r2SCAN with independent particles and G0W0's gap gives Na3Hg6Sn4F23 (sodium mercury tin fluoride) in P1 (gap: G0W0, wavelength: 589, thickness: 500) a spread of the onset of absorption between polarisations of 0.00 eV, an absorption coefficient at 589 nm of 0.00 per μm, a limiting solar efficiency of a film 500 nm thick of 0.0 %, an electronic permittivity by independent particles of 2.89 and a Abbe number of 20.0.
r2SCAN predicts that BeRh2O4 (beryllium rhodium oxide) in Pnma has a density of 6.84 g/cm³, an energy above competing phases of -18 meV/atom and a cohesive energy of 5.23 eV/atom.